Calculated properties

compound, symmetry, theory, result, experiment
MnTi7S24, P1, r2SCAN+rVV10, D_calc 3.20 g cm⁻³; formation energy with respect to competing phases 28 meV per atom; cohesive energy 4.54 eV per atom, -
MnP-type NiSi, Pnma, PBEsol, D_calc 6.11 g cm⁻³; formation energy with respect to competing phases -41 meV per atom; electronic density of states at the Fermi level N(E_F) 0.25 per eV per atom, density = 5.93 g/cm³
orthorhombic Mg2SiSe4, No. 62, r²SCAN, D_calc 3.97 g cm⁻³; formation energy with respect to competing phases -18 meV per atom; cohesive energy 3.69 eV per atom, -
tetragonal In2MgGeN4, No. 121, optB86b-vdW, D_calc 5.77 g cm⁻³; formation energy with respect to competing phases 40 meV per atom, -